First-principles data

amorphous SiO2 containing one OH for every six silicon atoms (simulated as Si36O75H6), one N2 molecule, at the bottleneck in one periodic cell, closest contact 2.66 Å between N of the gas and O of the glass, opening centred 2.33 Å from the nearest atom of the undisturbed structure / r2SCAN+rVV10 (remark: the glass is a bond-switching model) / length of the hop over the barrier: 5.6 Å / largest net move of an atom of the glass in the hop over the barrier: 1.0 Å / barrier of that single hop from its shallower side (at coarser settings): 0.37 eV / barrier of that single hop from its deeper side (at coarser settings): 0.63 eV
hydrogenated a-SiC containing 42 atom % H (Si40C44H60 supercell), one HF molecule, in the limiting constriction of one cell, whose centre lies 1.68 Å from the nearest atom of the undistorted network, shortest contact 1.30 Å for H···H / r2SCAN+rVV10 (remark: the glass is a bond-switching model) / length of the hop over the barrier: 3.8 Å / largest net move of an atom of the glass in the hop over the barrier: 0.1 Å / barrier of that single hop from its shallower side (at coarser settings): 0.55 eV / barrier of that single hop from its deeper side (at coarser settings): 0.57 eV
amorphous SiCN:H dielectric whose H atomic fraction is 39% (represented by Si36N22C28H54), one Kr atom, at the bottleneck in one periodic cell, closest contact 2.26 Å between Kr of the gas and H of the glass, opening centred 2 Å from the nearest atom of the undisturbed structure / r2SCAN+rVV10 (remark: the glass is a bond-switching model) / length of the hop over the barrier: 5.5 Å / largest net move of an atom of the glass in the hop over the barrier: 2.2 Å / barrier of that single hop from its shallower side (at coarser settings): 0.49 eV / barrier of that single hop from its deeper side (at coarser settings): 0.84 eV
organosilica glass (SiCOH) with Si:CH3 = 3:1 (model composition Si30C10O55H30), one HF molecule, at the bottleneck in one periodic cell, closest contact 2.26 Å between H of the gas and O of the glass, opening centred 2.5 Å from the nearest atom of the undisturbed structure / r2SCAN+rVV10 (remark: the glass is a bond-switching model; a lower path may be missing) / length of the hop over the barrier: 2.3 Å / largest net move of an atom of the glass in the hop over the barrier: 0.3 Å / barrier of that single hop from its shallower side (at coarser settings): 0.14 eV / barrier of that single hop from its deeper side (at coarser settings): 0.21 eV
fluorosilicate glass (SiOF) with 7 atomic percent fluorine (model composition Si36F8O68), one Ar atom, at the migration bottleneck of one glass model, inside a ring with 8 Si and 8 O members, centred 2.44 Å from the nearest atom before gas insertion, tightest contact 2.76 Å from guest Ar to host O / r2SCAN+rVV10 (remark: the glass is a bond-switching model) / length of the hop over the barrier: 4.7 Å / largest net move of an atom of the glass in the hop over the barrier: 0.3 Å / barrier of that single hop from its shallower side (at coarser settings): 0.21 eV / barrier of that single hop from its deeper side (at coarser settings): 0.70 eV
normal-density SiO2 continuous random network generated by bond switching, one H2 molecule, at the bottleneck in one periodic cell, closest contact 2.58 Å between H of the gas and O of the glass, opening centred 2.53 Å from the nearest atom of the undisturbed structure / r2SCAN+rVV10 (remark: the glass is a bond-switching model) / length of the hop over the barrier: 2.5 Å / largest net move of an atom of the glass in the hop over the barrier: 0.1 Å / barrier of that single hop from its shallower side (at coarser settings): 0.03 eV / barrier of that single hop from its deeper side (at coarser settings): 0.10 eV
amorphous phase of AlN, one Ne atom, at the bottleneck of one cell, in a ring of 4 Al and 4 N atoms, centered 1.85 Å from the nearest atom of the unperturbed glass, shortest contact Ne–Al 1.99 Å / r2SCAN+rVV10 (remark: a learned potential made the glass; bonds of the glass change) / length of the hop over the barrier: 4.7 Å / largest net move of an atom of the glass in the hop over the barrier: 0.4 Å / barrier of that single hop from its shallower side (at coarser settings): 1.42 eV / barrier of that single hop from its deeper side (at coarser settings): 1.66 eV
organosilicate glass (SiCOH) with CH2 as a quarter of its bridges (modelled as Si32C16O48H32), one NH3 molecule, at one cell's bottleneck, in a ring of 9 Si, 3 C and 6 O atoms, centred 2.07 Å from the nearest atom of the undisturbed glass, closest contact H to O 1.94 Å / r2SCAN+rVV10 (remark: the glass is a bond-switching model) / length of the hop over the barrier: 3.7 Å / largest net move of an atom of the glass in the hop over the barrier: 1.5 Å / barrier of that single hop from its shallower side (at coarser settings): 0.32 eV / barrier of that single hop from its deeper side (at coarser settings): 0.61 eV
a-C:H with a hydrogen content of 36 at.% (simulation cell C96H54), one HF molecule, in one cell's bottleneck window, ringed by 26 C atoms, centered 1.44 Å from the nearest glass atom before guest insertion, minimum H–C separation 1.64 Å / r2SCAN+rVV10 (remark: the glass is a bond-switching model) / length of the hop over the barrier: 5.5 Å / largest net move of an atom of the glass in the hop over the barrier: 0.1 Å / barrier of that single hop from its shallower side (at coarser settings): 1.20 eV / barrier of that single hop from its deeper side (at coarser settings): 1.27 eV
OSG (SiCOH) with two methyl groups per three Si atoms (modeled as Si27C18O45H54), one triplet O2 molecule, at the bottleneck in one periodic cell, closest contact 2.31 Å between O of the gas and H of the glass, opening centred 1.9 Å from the nearest atom of the undisturbed structure / r2SCAN+rVV10 (remark: the glass is a bond-switching model; the search can miss sites where the gas takes an electron or reacts; the gas only turns or shifts at the saddle; the top is approximate, as no saddle converged) / length of the hop over the barrier: 0.4 Å / largest net move of an atom of the glass in the hop over the barrier: 0.5 Å / barrier of that single hop from its shallower side (at coarser settings): 0.18 eV / barrier of that single hop from its deeper side (at coarser settings): 0.21 eV
amorphous phase of HfSiO4, one Kr atom, at one supercell's bottleneck, ringed by 1 Hf, 5 Si and 6 O atoms and centred 1.86 Å from the nearest atom of the empty host, with a closest Kr–O contact of 2.58 Å / r2SCAN+rVV10 (remark: a learned potential made the glass) / length of the hop over the barrier: 3.9 Å / largest net move of an atom of the glass in the hop over the barrier: 0.6 Å / barrier of that single hop from its shallower side (at coarser settings): 1.67 eV / barrier of that single hop from its deeper side (at coarser settings): 2.58 eV
amorphous phase of Si2N2O, one Ne atom, at one supercell's bottleneck, ringed by 5 Si, 4 N and 1 O atoms and centred 1.85 Å from the nearest atom of the empty host, with a closest Ne–O contact of 2.19 Å / r2SCAN+rVV10 (remark: a learned potential made the glass) / length of the hop over the barrier: 4.8 Å / largest net move of an atom of the glass in the hop over the barrier: 0.1 Å / barrier of that single hop from its shallower side (at coarser settings): 2.04 eV / barrier of that single hop from its deeper side (at coarser settings): 2.11 eV